We ran MACE-MPA-0 (machine-learned potential) on Co1 Pt3 Si8 (space group Pmmm) and found that its heat of formation is -0.42 eV atom⁻¹. We ran GGA-PBEsol on PbTi2SnO6 (space group P4/mmm) (at 4.5 GPa) and found that its orientationally averaged effective hole mass (harmonic average) is 0.376 m0. When Ag1 Bi2 Sb1 Sn2 (space group P$\bar{6}$m2) is calculated with GGA-PBEsol (remark: doubtful: the k-mesh, or the interpolation on it, may be too coarse), the DOS within ~0.2 eV of E$_F$ is 0.449 states/eV per atom. We ran r²SCAN+D3(BJ) on In2Ga3AlP6 (space group Cm) (at 6 GPa) (remark: doubtful: the average over energy may be far from the value at the Fermi level itself, and can even change the other way) and found that its DOS within ~0.4 eV of E$_F$ is 0.240 states/eV per atom.